First-principles data

At the HSE level, a neutral Al vacancy (site 2 of 5) in GaAl5P2As4 (space group P3m1) (48-atom cell) (remark: doubtful: the moment doesn't fit the electron count, so bands are partly filled on this k-mesh) shows a calculated largest spacing between adjacent energy levels near the Fermi level of 0.889 eV, a calculated E_LUMO − E_HOMO of 0.000 eV, a net spin magnetization integrated over the cell of 1.5 μ_B and a max. atomic spin moment m_s of 0.308 μ_B.

At the r2SCAN+rVV10 level, ordered WSe₀.₅Te₁.₅ (space group Pmc2₁) (remark: doubtful) shows a hole effective mass (harmonic mean over directions) of 1.174 mₑ.

At the HSE level, the (112̄0) surface of C₂HfSb₂Sc₃ (space group P3m1) (d_slab = 6.7 Å) (remark: doubtful: the gap is so narrow that the bands may be crossed or inverted) shows a calculated VBM–CBM gap of 0.1 eV.

According to GGA-PBEsol, Sn incorporated on the Mg sublattice in MgPd₂Y (space group P4/mmm) (substituted fraction x = 1/8) has a N(E) within ~0.4 eV of E_F of 0.434 states/eV per atom.

At the HSE level, a neutral F interstitial in BaSrFeO4 (space group Cmcm) (28-atom cell) (remark: doubtful: the cells may differ in a second way, such as a distortion that only some of them made, so their differences needn't come from the stated change) shows a N(E) within ~0.4 eV of E_F of 0.004 states/eV per atom.

According to HISS+SOC, the (110) surface of Ba2Nb2O7 (space group C2/m) (6.2 Å film) has a calculated E_g^dir of 6.094 eV.

At the GGA-PBEsol level, Pt₆TaV (space group P4/mmm) shows a N(E) within ~0.4 eV of E_F of 0.811 states/eV per atom, a spin polarization around the Fermi energy of 67.90 % and a max. atomic spin moment m_s of 1.857 μ_B.

At the r2SCAN+rVV10 level, Zn incorporated on the Mg sublattice in Mg₂Pd₅Y (space group I4/mmm) (substituted fraction x = 1/8) (remark: doubtful: it includes the strain energy of another functional's geometry) shows a substitution energy E_sub of 0.1 eV.

At the r2SCAN+D3(BJ) level, a sheet of HfTeSe4 (space group P2/m) (3 layers) shows an electron affinity χ of 4.6 eV.

According to DFT-LDA, a neutral Ag antisite on the Cu site in AgCuS₆ (space group P1̄) (32-atom supercell) has a N(E) within ~0.4 eV of E_F of 0.294 states/eV per atom.

At the GGA-PBEsol level, a neutral Cr vacancy in CrPdPt₂ (space group P4/mmm) (32-atom supercell) shows an average outward movement of the atoms coordinating the defect site of -0.008 Å and a max. displacement of host atoms of 0.035 Å.

According to MACE-MPA-0 (machine-learned potential), Ti3NbAl8 (space group Cm) has a modulus of rigidity (Hill average) of 77.78 GPa, a modulus of elasticity (Hill average) of 195.0 GPa, a highest zone-center phonon frequency of the computed cell of 380.5 1/cm, a TiAl₂–NbAl₂ mixing energy (Cmmm endmembers as reference) of -7.872 meV per atom, a ν (Hill average) of 0.254 and a longitudinal sound speed in the polycrystalline material of 7.722 km/s.

At the HSE06+D3 level, AsSbTe₃ (space group C2/m) shows a volume per atom of 31 Å³/atom.

At the r²SCAN level, AlCu₂Ti (space group P6₃/mmc) shows a N(E) within ~0.4 eV of E_F of 0.430 states/eV per atom.

According to MS0, HfTe (space group P4/nmm) (remark: doubtful: it includes the strain energy of another functional's geometry) has a formation energy from the elements of -0.7 eV per atom.

According to GGA-PBEsol, the (101) surface of Ag₉Cu (space group P4/mmm) (d_slab = 11.3 Å) has a N(E) within ~0.2 eV of E_F of 0.296 states/eV per atom.